{"formula": "non-crystalline InGaZnO₄", "case": "reaction Zn-O + H2 → Zn-H + H-O of one molecule with one Zn-O bond, bond length 2.05 Å (representative site), attacked Zn bonded to 5 O, leaving O bonded to 2 In and 2 Zn, angles to the bond 94°, 101° and 118°, precursor state with the molecule alongside", "xc": "r2SCAN+rVV10", "remark": "a learned potential made the glass", "Bader charge of the attacked Zn [e]": 1.32, "Bader charge of the leaving O [e]": -1.25, "Bader charge of the molecule's attacking H [e]": 0.02, "Bader charge of the transferred H [e]": -0.06}